{"compound": "NaTh₂(AsO₄)₃", "space_group": "Cc, monoclinic", "method": "r²SCAN", "ρ [g/cm^3]": 5.80, "formation energy with respect to competing phases [meV atom⁻¹]": -30, "atomization energy per atom [eV atom⁻¹]": 5.52}
{"compound": "Ca₂CdZnAs₂S", "space_group": "R3m, rhombohedral", "method": "r2SCAN+rVV10", "ρ [g/cm^3]": 4.63, "formation energy with respect to competing phases [meV atom⁻¹]": 42, "atomization energy per atom [eV atom⁻¹]": 3.60}
{"compound": "InGa3N4", "space_group": "I-42m", "method": "r²SCAN", "ρ [g/cm^3]": 6.38, "formation energy with respect to competing phases [meV atom⁻¹]": 37, "atomization energy per atom [eV atom⁻¹]": 4.21}
{"compound": "NaCu2Ta4O12", "space_group": "Pmmn", "method": "r²SCAN", "ρ [g/cm^3]": 8.13, "formation energy with respect to competing phases [meV atom⁻¹]": 34, "atomization energy per atom [eV atom⁻¹]": 6.50, "N(E_F) [per eV per atom]": 0.22}
{"compound": "Y₃ReC₆", "space_group": "P6₃/m, hexagonal", "method": "r²SCAN", "ρ [g/cm^3]": 5.34, "atomization energy per atom [eV atom⁻¹]": 6.76, "N(E_F) [per eV per atom]": 0.16}
{"compound": "calcite-type aluminum orthoborate", "method": "r²SCAN", "ρ [g/cm^3]": 3.60, "formation energy with respect to competing phases [meV atom⁻¹]": 2, "atomization energy per atom [eV atom⁻¹]": 6.62}
{"compound": "Li₃Ba₃Lu₂BiO₉", "space_group": "C222₁, orthorhombic", "method": "r²SCAN", "ρ [g/cm^3]": 7.17, "formation energy with respect to competing phases [meV atom⁻¹]": 37, "atomization energy per atom [eV atom⁻¹]": 5.33}
{"compound": "Sc6SbSe4", "space_group": "Cmcm", "method": "r²SCAN", "ρ [g/cm^3]": 4.99, "formation energy with respect to competing phases [meV atom⁻¹]": 43, "atomization energy per atom [eV atom⁻¹]": 4.88, "N(E_F) [per eV per atom]": 0.70}